Calculated properties

Within HSE06-D3(BJ)//r2SCAN+rVV10 with a CCSD(T) cluster correction, the etch step (*O)3Si(NH2) + HF(g) → (*O)3SiF + NH3(g) (HF replacing NH2, with a neighbouring group of the surface as the proton's relay) on NH2-terminated α-cristobalite SiO2(101) at 4.9 NH2 nm⁻² (1.63 nm² cell) (remark: r2SCAN+rVV10 missed its lab check on barriers; the surface is metastable, as it has a lower form) is found to have an Ea (from the adsorbed state) of 1.29 eV, a relative TS energy (separated reactants = 0) of 0.74 eV and a reverse barrier from the adsorbed products of 1.84 eV.